## Nb9Pd25Ge2 in Cm, near configuration
r2SCAN results
shortest distance between the two Ge atoms: 3.190 Å

## Bi6O3GeS5 in Cmme, middle pair
r2SCAN+rVV10 results
shortest distance between the two Ge atoms: 6.464 Å

## Zr9Si15Ge2C22 in P3, near configuration
PBEsol results
shortest distance between the two Ge atoms: 3.281 Å

## In3Ga2AlGeSb5 in C2, near configuration
r2SCAN results
shortest distance between the two Ge atoms: 4.120 Å